Calculated properties

Crystal & Method & Remark & Mean me* [m₀] \\
\hline
amorphous InGaZnO4 & r2SCAN meta-GGA & a learned potential made the glass; not checked against measurements & 0.235 \\